Task: estimate the r²SCAN result for trigonal BaRuTeO6 (#149).
Answer: spacing between the uppermost valence band and the next one of like spin 0.63 eV